Simulation summary

Compound & Space group & Case & Theory & Remark & Result \\
\hline
decomposition of adsorbed CoH(PF3)2 to adsorbed CoH(PF3) and adsorbed PF3 on Co/Si-terminated CoSi2(110) & - & - & optB88-vdW//rev-vdW-DF2 & the same calculation in rev-vdW-DF2 missed its lab check & activation energy from the adsorbed reactant 0.74 eV \\
α-Al2O3 & R-3c & vanadium at the Al position, charge +1, spin 1/2, about C1 symmetry, nucleus: Al with 6 O at 1.83 to 2.00 Å, 2.83 Å from the atom with the most spin & r²SCAN on HSE06 geometries & the sign means little, as η is near 1 & ²⁷Al nuclear quadrupole coupling constant (NQCC) -1.95 MHz \\
bare AlN(10-10) surface & - & neutral As atom on N's site, 1.23 nm² cell & r²SCAN+rVV10 & includes a rearrangement of the surface & bond length averaged over all bonds from a third-atomic-layer As atom to the host lattice 2.42 Å \\
bare, unpassivated NiSi(010) (space group No. 62, Pnma setting, b shortest) & - & surface Si atom (bonded to 4 Ni and Si, and to N of the adsorbate; 0.1 Å above the adsorbate-free surface's top heavy atom) beside intact adsorbed SiH3(NEt2), coverage 0.89 per nm² & r²SCAN+rVV10 & the thin slab distorts; the surface is metastable, as it has a lower form & length of the shortest silicon–nickel bond 2.30 Å; longest Si–Ni bond length 2.64 Å; Si-Si bond distance 2.47 Å; length of the Si-N bond to the adsorbed species 1.96 Å \\